Calculated properties

Formula & Symmetry & System & Method & Remark & Quadrupole coupling eQVzz/h of ⁴⁷Ti [MHz] \\
\hline
anatase TiO₂ & I4₁/amd & Mn atom occupying a Ti lattice site, charge -1, spin 2, about D2d symmetry, nucleus: Ti with 6 O at 1.92 to 2.02 Å, 3.02 Å from the atom with the most spin, mean of 4 alike & PBEsol on HSE06 geometries & not checked against measurements & -2.95 \\